{"compound": "Sn3Se4", "space_group": "Pbam, No. 55", "method": "MACE-MPA-0 (machine-learned potential)", "remark": "doubtful: it relaxed to a cell whose proportions differ from the given one's by over 8%", "bulk modulus [GPa]": 20}